Computed values

Calculations on gaseous SeH(hmds) (name: (bis(trimethylsilyl)amido)hydridoselenium) with G0W0@ωB97X-D3(BJ)//ωB97X-D3(BJ) yield an IE of occupied level 7, numbered from the top with degenerate levels merged of 13.4 eV, an IE of occupied level 8, numbered from the top with degenerate levels merged of 13.8 eV, an IE of occupied level 9, numbered from the top with degenerate levels merged of 14.2 eV, an IE of occupied level 10, numbered from the top with degenerate levels merged of 14.6 eV, an IE of occupied level 11, numbered from the top with degenerate levels merged of 15.2 eV and an IE of occupied level 12, numbered from the top with degenerate levels merged of 16.7 eV.

With r2SCAN+rVV10 on rev-vdW-DF2 geometries, we obtain for an ordered monolayer of the amine C8H19N (R-NH2 → RNH2*, R = octyl) on bare α-Al2O3(1-102) slab (coverage 4.11 molecules nm⁻², 1 per surface cell) (remark: this kind of calculation missed its lab check; such changes were mostly too negative) a coating-induced work function change Δφ from the vacuum level shift under flat-band conditions of -2.19 eV.

With rev-vdW-DF2//r2SCAN+rVV10, we obtain for the etch step (*Ge)(*GeH)2Ge(NH2) + HCl(g) → (*Ge)(*GeH)GeCl(NH2) + *GeH2 (HCl breaking the Ge-Ge chain bond) on H-terminated Ge(110) (one H per surface Ge atom) (simulation box with 1.36 nm² in-plane area) (remark: not checked against measurements; a proton is already shared or passed in the adsorbed state) a reactant adsorption energy (negative if bound) of -0.68 eV.

With harmonic transition-state theory on RPBE//rev-vdW-DF2, we obtain for the reaction Rh(EtCp)(chd)* + H* → Rh(chd)* + EtCpH* on Rh(111) precovered with 10.2 H per nm² (1.57 nm² cell, EtCpH: 1-ethylcyclopentadiene, chd: 1,3-cyclohexadiene) (remark: the path may rise further; only an estimate, as no saddle converged; may be too fast, as any rise to the separated fragments isn't counted) a log10 of the forward rate coefficient in s⁻¹ per surface site at 200 °C, for unit coverages of the reactants of 0.2, a log10 of the forward rate coefficient in s⁻¹ per surface site at 300 °C, for unit coverages of the reactants of 2.4 and a log10 of the forward rate coefficient in s⁻¹ per surface site at 400 °C, for unit coverages of the reactants of 3.9.

With DFT (r2SCAN), we obtain for (0001) cleavage with H occupying interstitial sites on the fracture plane in SiC (silicon carbide) in P6_3mc (4H polytype, 6.1 H per nm² or 1 per 2 primitive cells of the plane, neutral cell, cut between atomic planes 1.89 Å apart, with Si outermost on one side and C on the other, with H on the relaxed surface after cleaving, on the side cut with C outermost) a H Bader charge of 0.04 e, a minimum H-C distance of 1.099 Å, a height of hydrogen relative to the outermost substrate atom of 1.10 Å and a magnetic moment on the H atom of 0.00 μB.

With r2SCAN+rVV10, we obtain for a 5-atom Pt cluster on β-Si3N4(10-10) with 4.5 NH2 and 4.5 NH per nm² (lowest flat-lying form) (remark: may include a change of the surface itself; a lower flat form between the capping groups may have been missed; the flat form isn't level) a shortest intracluster Pt–Pt distance of 2.40 Å, a shortest distance to a surface N atom of 2.13 Å, a cluster charge by Bader (QTAIM) partitioning of -0.62 e, a cluster net spin magnetic moment from Hirshfeld analysis of 0.0 μB and a cluster adhesion energy referenced to the unrelaxed gas-phase cluster in its supported shape (positive means bound) of 7.05 eV.

With r2SCAN+rVV10 with PBEsol's Born charges and ε∞, we obtain for the Ruddlesden-Popper phase Sr5Ti4O13 with 2 La-for-Sr and 2 Na-for-Sr substitutions per 2 formula units (minimum-energy arrangement found, unstressed, SG P1, Ruddlesden-Popper parent axes a ≤ b, single domain, T = 0 K, fixed strain) (remark: this method missed its lab check; a very soft mode makes the permittivity uncertain along one axis; its symmetry isn't settled; its force constants are noisier than usual) a minimum eigenvalue of the total (electronic + ionic) dielectric tensor of 27.1, an intermediate principal static dielectric constant of 116 and a lower bound on the highest principal static permittivity of 170.

With hybrid DFT (HSE06), we obtain for H on O's site in B-Nb2O5 in C2/c (on the 8f site with 2 Nb neighbours at a mean 1.94 Å) (remark: the host's gap is unsure; this method missed its lab check) an E_c − ε(+1/0) of 0.41 eV.

Calculations on the band of the bend of OH bonded to Zr (mixed with the motion of the slab's own bonds; torsion of OH bonded to Si; one mode per cell) at the reacting site before the step Zr-O-H* + HfCl4 → Zr-O-HfCl3* + HCl (earlier: ZrCl4 binds at O-H and loses Cl as HCl, then H2O replaces the grafted group's Cl with OH, releasing HCl (three times)) on low-cristobalite SiO2(101) (single-silanol coverage: 4.9 nm⁻²) (computational cell 1.6 nm² in area) with DFT-PBEsol (remark: not checked against measurements; less sure, as it couples to atoms that were held; rough, from few k-points) yield an in-plane infrared intensity I_x + I_y per cell of 850 km/mol.

Calculations on Ti on Ga's site in beta-Ga2O3 in C2/m (on the Ga site with 6 O neighbours at a mean 2.00 Å, net spin 0 μB at charge +1 and 1 μB at charge 0) with DD-r2SCAN (remark: the host also self-traps holes; such barriers missed their lab check, and real ones can be far lower) yield a classical hole trapping barrier from configuration-coordinate potential energy curves, defect charge 0 before capture of 2.14 eV and a Marcus activation energy for hole capture by the defect in charge state 0 of 1.76 eV.

Calculations on a Ga atom (bonded to 4 O; 3.50 Å from the defect) (the higher in coupling of 2 such) at an O vacancy holding two H (charge +2; as one H on metal and a hydroxyl; the missing O was bonded to 2 In and 1 Ga; nearest metals Ga at 1.9 Å, In at 2.7 Å, Ga at 3.0 Å, Ga at 3.2 Å and In at 3.4 Å) in amorphous In-Ga oxide (In:Ga = 1:2) with HSE06 on r2SCAN geometries (remark: such values missed their lab check; a learned potential made the glass) yield a ⁷¹Ga C_Q of 18.6 MHz.

Calculations on gaseous CoClBr2 (name: dibromochlorocobalt) with G0W0@ωB97X-D3(BJ)//ωB97X-D3(BJ) (remark: not checked against measurements) yield an IE of occupied level 7, numbered from the top with degenerate levels merged of 11.6 eV, an IE of occupied level 8, numbered from the top with degenerate levels merged of 11.7 eV, an IE of occupied level 9, numbered from the top with degenerate levels merged of 12.2 eV, an IE of occupied level 10, numbered from the top with degenerate levels merged of 12.2 eV, an IE of occupied level 11, numbered from the top with degenerate levels merged of 12.2 eV and an IE of occupied level 12, numbered from the top with degenerate levels merged of 12.4 eV.

Calculations on Ga on As's site next to S on As's site in zinc-blende GaAs in F-43m (in its lowest form at each charge) with hybrid DFT (HSE06) (remark: the spin is unsure) yield a defect relaxation volume in charge state +1 at E_F = E_VBM of 3.3 Å3, an Ω_rel for q = +1 with E_F at the conduction-band minimum of 22.1 Å3, a lowest (most negative or least positive) strain derivative of the formation energy among defect orientations, (001) biaxial tension, charge state +1, Fermi level at the valence band maximum of -30 meV/%, a largest (most positive) strain derivative of the formation energy among defect orientations, (001) biaxial tension, charge state +1, Fermi level at the valence band maximum of -11 meV/%, a rate of change of the formation energy with uniaxial-stress tensile strain along [110], q = +1, Fermi energy at the valence band edge, lowest value over orientations of -39 meV/% and a max ∂E_form/∂ε for [110] uniaxial stress, tension positive, maximum taken over orientations, charge state q = +1, ε_F = VBM of 10 meV/%.

Calculations on an O atom (neighbours Zn at 2.09 Å (which has 4 O), In at 2.11 Å (5 O), In at 2.19 Å (6 O), In at 2.22 Å (5 O); 2.65 Å from the defect) at an O vacancy (charge 0; the missing O was bonded to 2 In and 1 Ga; nearest metals Ga at 1.7 Å, In at 2.0 Å, In at 2.5 Å, Zn at 2.9 Å and In at 3.0 Å) in a-InGaZnO4 obtained at a quenching rate of 270 K ps⁻¹ (broadening of 1 eV, energy axis shifted so the ZnO peak matches experiment) with r2SCAN with half a core hole (remark: not checked against measurements; a learned potential made the glass) yield an O K-edge XANES peak height (absolute cross section, peak 1 of 3) of 0.93 Mb, an absolute height of the 2nd of 3 peaks in the oxygen K-edge absorption spectrum of 0.92 Mb and an O K-edge XANES peak cross-section (peak 3 of 3) of 1.03 Mb.

With HSE06-D3(BJ)//r2SCAN+rVV10, we obtain for the reaction Mn* + 2 Cl* + PF3(g) → Mn vacancy + MnCl2(PF3)(g) at a top Mn atom (originally bonded to 5 Cl) on (10-14) facet of MnCl2 (periodic surface cell, 1.58 nm² in area) (remark: not checked against measurements) an overall ΔE per removed atom of 2.71 eV.

Calculations on a calcium atom occupying an aluminum lattice site adjacent to a zirconium atom occupying an aluminum lattice site in w-aluminum nitride (charge -1, spin 1/2, about Cs symmetry, nucleus: N with 4 Al at 1.92 to 1.95 Å and 1 Zr at 2.73 Å, 2.73 Å from the atom with the most spin) with PBEsol on HSE06 geometries (remark: rough, as it's sensitive to the k-mesh) yield an isotropic hyperfine parameter A_iso of ¹⁴N of 6.05 MHz and an axial part b of the ¹⁴N hyperfine interaction (A∥ = a_iso + 2b) of 0.67 MHz.